{"formula": "Sn2TiTe5Se", "sg": "Cm, #8", "xc": "hybrid DFT (HSE06)", "remark": "doubtful: it includes the strain energy of another functional's geometry", "E_mix (ref. Sn2TiSe6 and Sn2TiTe6, both P-31m) [meV per atom]": -0.102}